{"compound": "tetragonal zircon BiVO4", "space_group": "I41/amd", "system": "Br substituting for O, 1 in 24", "method": "r2SCAN+rVV10", "total spin magnetic moment of the cell [μ_B]": 1, "maximum spin magnetic moment on a single atom [μ_B]": 0.702}
{"compound": "NaSrLaF6", "space_group": "#143", "system": "O incorporated on the F sublattice (OF) (next to 8 F, 1 La, 1 Na and 2 Sr), 8.33% O substitution", "method": "PBEsol+D3", "total spin magnetic moment of the cell [μ_B]": 1, "maximum spin magnetic moment on a single atom [μ_B]": 0.929}
{"compound": "Na2GaI3", "space_group": "#12", "system": "Se incorporated on the I sublattice (SeI) (site 1 of 2), 1 of 15 replaced", "method": "DFT-r2SCAN", "total spin magnetic moment of the cell [μ_B]": 1, "maximum spin magnetic moment on a single atom [μ_B]": 0.164}
{"compound": "Sc5In2AlN8", "space_group": "#21", "system": "neutral vacant Sc site (VSc) (site 1 of 4), supercell size: 48 atoms", "method": "r2SCAN+rVV10", "remark": "doubtful: the moment doesn't fit the electron count, so bands are partly filled on this k-mesh", "total spin magnetic moment of the cell [μ_B]": 1.233, "maximum spin magnetic moment on a single atom [μ_B]": 0.198}